Simulation summary

[r²SCAN] Cd3V2O8 [C2/m]: volume = 13.0 Å³ per atom
[rev-vdW-DF2] WSeS [#160]: volume = 19.3 Å³ per atom